CuZr2 (C2/m), at 7.5 GPa by HSE06 => calculated bandgap 0.00 eV [expt.: CuZr2 (I4/mmm) at ambient pressure: band gap 0 eV (a metal, no gap)]